First-principles data

pristine Ge(100) in the p(2×2) asymmetric-dimer structure, etch step COF2(g) → COF (on 1 Ge) + F (on 1 Ge) (COF2 breaking its C-F bond), in-plane cell area of 1.28 nm² by r2SCAN+rVV10 => difference in outward supercell dipole between the transition state and the starting surface (TS minus surface) -0.31 e Å, transition-state Hirshfeld charge of the reacting carbon atom 0.17 e, transition-state Hirshfeld charge of the reacting fluorine atom -0.18 e, μ⊥(products adsorbed) − μ⊥(initial surface) per cell, positive toward the vacuum -0.49 e Å
a-SiO2 (4.1 OH/nm²), etch step (*O)3SiF + HBr(g) → (*O)2SiBrF + *OH (HBr breaking the Si-O back bond), Si site with initial bond lengths Si-F 1.56 Å and Si-O 1.61, 1.62, 1.63 Å, breaking the 1.63 Å bond, 1.45 nm² cell by r2SCAN+rVV10 (remark: one patch of a glass that a learned potential made; one site of one small amorphous model; the surface is metastable, as it has a lower form) => μ⊥(products adsorbed) − μ⊥(initial surface) per cell, positive toward the vacuum -0.20 e Å
Si(100)-(2×1):F with one F per dimer atom, etch step (*Si)2SnF2 + F2(g) → (*Si)SnF3 + *SiF (F2 breaking the Sn-Si back bond; once the site has reacted with 1 F2; Sn in place of the reacting Si atom), in-plane cell area of 1.18 nm² by r2SCAN+rVV10 => outward dipole difference per cell, μ_final − μ_initial, between the surfaces after and before the step, with any gaseous product desorbed -0.07 e Å
Cl-covered Si0.5Ge0.5(100) surface (2×1, 1 Cl on each dimer atom), etch step (*Ge)2(*SiCl)GeCl + HCl(g) → (*Ge)2GeCl2 + *SiHCl (HCl breaking the Ge-Si dimer bond), scission of the 2.47 Å bond at the Ge center initially coordinated by one Cl (2.16 Å), two Ge (2.44, 2.45 Å) and one Si (2.47 Å), 1.22 nm² cell by r2SCAN+rVV10 (remark: one random arrangement of the alloy) => difference in outward supercell dipole between the transition state and the starting surface (TS minus surface) -0.14 e Å, transition-state Hirshfeld charge of the reacting silicon atom 0.17 e, transition-state Hirshfeld charge of the reacting germanium atom 0.19 e, transition-state Hirshfeld charge of the reacting chlorine atom -0.21 e, transition-state Hirshfeld charge of the reacting hydrogen atom -0.05 e, μ⊥(products adsorbed) − μ⊥(initial surface) per cell, positive toward the vacuum -0.01 e Å